Calculations on a (11-20)-oriented hexagonal Sc2N surface [P63mc] (thickness t = 9.6 Å) with DFT-r2SCAN yield an average distance from each atom to its closest neighbor of 2.125 Å, a height difference between the highest and lowest nuclei in the film of 8.176 Å and a shortest interatomic contact of 2.015 Å.

With DFT-r2SCAN, we obtain for a (100)-oriented orthorhombic Sr2Pd2Al surface [Fdd2] (thickness t = 7.7 Å) an average distance from each atom to its closest neighbor of 2.728 Å, a height difference between the highest and lowest nuclei in the film of 7.215 Å and a shortest interatomic contact of 2.457 Å.

Calculations on a film, in (10-11) orientation, of VB2 (approx. thickness 8 Å, Ti instead of the outermost V) with DFT-PBEsol yield an average distance from each atom to its closest neighbor of 1.879 Å, a z_max − z_min of the atomic positions of 6.461 Å and a distance from a substituent to the closest unsubstituted atom of the slab of 2.230 Å.

Calculations on the (11-20) surface of Mg4Au3Cu [R-3m] (9.1 Å film) with DFT-r2SCAN yield an average distance from each atom to its closest neighbor of 2.732 Å, a height difference between the highest and lowest nuclei in the film of 7.051 Å and a shortest interatomic contact of 2.675 Å.

Calculations on a (010)-oriented orthorhombic Bi2S2Se surface [Immm] (thickness t = 8.3 Å) with DFT-HSE06 yield an average distance from each atom to its closest neighbor of 2.748 Å, a height difference between the highest and lowest nuclei in the film of 5.422 Å and a shortest interatomic contact of 2.654 Å.

With DFT-r2SCAN, we obtain for the (010) surface of Ag2Te3 [Immm] (8.7 Å film) an average distance from each atom to its closest neighbor of 2.738 Å, a height difference between the highest and lowest nuclei in the film of 7.682 Å and a shortest interatomic contact of 2.672 Å.

With DFT-PBEsol, we obtain for a (010)-oriented monoclinic AgCuSnTe3 surface [P21/m] (thickness t = 6.4 Å) an average distance from each atom to its closest neighbor of 2.634 Å, a height difference between the highest and lowest nuclei in the film of 5.088 Å and a shortest interatomic contact of 2.510 Å.

Calculations on a (100)-oriented tetragonal Ni3Sb surface [I4/mmm] (thickness t = 3.7 Å) with DFT-r2SCAN yield an average distance from each atom to its closest neighbor of 2.425 Å, a height difference between the highest and lowest nuclei in the film of 2.849 Å and a shortest interatomic contact of 2.351 Å.

With DFT-PBEsol, we obtain for a (0001)-oriented hexagonal RhCo3 surface [P63/mmc] (thickness t = 4.1 Å) an average distance from each atom to its closest neighbor of 2.402 Å, a height difference between the highest and lowest nuclei in the film of 2.077 Å and a shortest interatomic contact of 2.377 Å.

Calculations on a (11-20)-oriented hexagonal Zr2Sn surface [P63/mmc] (thickness t = 10.0 Å) with DFT-r2SCAN yield an average distance from each atom to its closest neighbor of 2.958 Å, a height difference between the highest and lowest nuclei in the film of 8.103 Å and a shortest interatomic contact of 2.926 Å.

Calculations on a film, in (100) orientation, of Pt8Al (around 8 Å thick, {110} surface in the parent cubic setting, substitutional Pd on the outermost Pt sites) with DFT-PBEsol yield an average distance from each atom to its closest neighbor of 2.676 Å, a z_max − z_min of the atomic positions of 6.781 Å and a distance from a substituent to the closest unsubstituted atom of the slab of 2.635 Å.

With DFT-r2SCAN, we obtain for a (11-20)-oriented rhombohedral Co3NiCu3 surface [R3m] (thickness t = 4.9 Å) an average distance from each atom to its closest neighbor of 2.382 Å, a height difference between the highest and lowest nuclei in the film of 3.634 Å and a shortest interatomic contact of 2.354 Å.

Calculations on the (100) surface of In2AlPAs2 [I-4m2] (8.3 Å film) with DFT-HSE06 yield an average distance from each atom to its closest neighbor of 2.491 Å, a height difference between the highest and lowest nuclei in the film of 6.753 Å and a shortest interatomic contact of 2.426 Å.

With DFT-r2SCAN, we obtain for the (100) surface of LaFeSi2 [Cmcm] (10.3 Å film) an average distance from each atom to its closest neighbor of 2.520 Å, a height difference between the highest and lowest nuclei in the film of 9.094 Å and a shortest interatomic contact of 2.294 Å.

Calculations on a (110)-oriented tetragonal Mo5Pt4 surface [I4/mmm] (thickness t = 11.8 Å) with DFT-r2SCAN yield an average distance from each atom to its closest neighbor of 2.666 Å, a height difference between the highest and lowest nuclei in the film of 9.773 Å and a shortest interatomic contact of 2.617 Å.

Calculations on a (110) film of LaYRuCu (about 7 Å thick, with Au for the outermost Cu) with DFT-PBEsol yield an average distance from each atom to its closest neighbor of 2.872 Å, a z_max − z_min of the atomic positions of 5.347 Å and a distance from a substituent to the closest unsubstituted atom of the slab of 2.968 Å.